V_O–N complex near the a-SiO2/a-InGaZnO4 interface, 3.3 Å into the a-InGaZnO4 from interface 1 by r2SCAN (remark: one site in one model; a metastable level in HSE06; the glass itself may hold the carrier; includes a wider rearrangement of the stack; its depth differs with its charge; the same calculation in HSE06 missed its lab check) => transition level above valence band of amorphous InGaZnO4 (+2/+1) 0.35 eV, transition level above valence band of amorphous InGaZnO4 (+1/0) 1.41 eV